Within r2SCAN meta-GGA, the (001) surface plane of BaRhIn₂ intermetallic (space group Cmcm) (film thickness 12.0 Å) is found to have a WF of 3.65 eV.